DFT results

substrate-free Hf0.5Zr0.5O2 film 6 cation layers thick, cut parallel to the (100) plane of the monoclinic P21/c crystal, Hf and Zr in alternate planes, with 1 H2O taken up on each face per 27 Å² cell / LDA on r2SCAN+rVV10 geometries (remark: the same calculation in r2SCAN+rVV10 missed its lab check) / specific surface energy (mean of both faces, relative to the crystal and free H2O at 0 K): 0.66 J m⁻² / adsorption energy per H2O relative to the bare film (negative if favorable): -2.149 eV
a free-standing (-101) film of 8 cation layers cut from monoclinic (P21/c) ZrO2, with 1 H2O taken up on each face per 35 Å² cell / one-shot HSE06 on r2SCAN+rVV10 orbitals and geometries (remark: the same calculation in r2SCAN+rVV10 missed its lab check) / specific surface energy (mean of both faces, relative to the crystal and free H2O at 0 K): 0.59 J m⁻² / adsorption energy per H2O relative to the bare film (negative if favorable): -1.710 eV
unsupported 3-cation-layer HfO2 (112) slab cleaved from the tetragonal P42/nmc phase, indexed on a 3.6 × 3.6 × 5.2 Å cell, bare, held to its symmetry / LDA on r2SCAN+rVV10 geometries (remark: not checked against measurements; keeps its phase only while its symmetry is held) / specific surface energy (mean of both faces): 2.11 J m⁻² / relative energy ΔE referenced to monoclinic P21/c bulk: 1712.3 meV per cation / abs. face-to-face vacuum-level offset: 0.00 eV